Calculated properties

CuSr4O5 in Cmcm by HSE06 hybrid DFT => largest atom-resolved magnetic moment 0.67 μB, μ_0M_s 0.00 T
Ga8Co2Mn in Cmmm by r2SCAN meta-GGA (remark: the magnetic order is undecided) => largest atom-resolved magnetic moment 2.91 μB, μ_0M_s 0.00 T, magnitude of the spin polarization at the Fermi level 0.00 %, energy gain of the FM state over the most stable alternative spin configuration -2 meV per magnetic atom